| crystal | symmetry | system | functional | remark | dissociative adsorption barrier of gas-phase CO (RPBE) [eV] | DFT-RPBE CO dissociation barrier relative to the adsorbed molecule [eV] | RPBE transition-state energy for CO dissociation [eV] | final-state energy E_FS for CO dissociation (adjacent fragments, RPBE) [eV] |
|---|---|---|---|---|---|---|---|---|
| monoclinic Co2Mn2GeSi | P21/m | (101) slab | RPBE | on (101), C next to Co, Mn and Si, O to Co and Mn | 0.76 | 2.65 | 0.76 | -1.15 |